Calculated properties

MoAsP (Pmn21)
functional: DFT-LDA
remark: doubtful: it includes the strain energy of another functional's geometry
formation energy referenced to the P-6m2 phases of MoAs2 and MoP2: 10.42 meV atom⁻¹